Simulation summary

formula & space group & functional & volume [Å^3/atom] \\
\hline
Hf2ZrAs & Cmcm & r2SCAN & 20.4 \\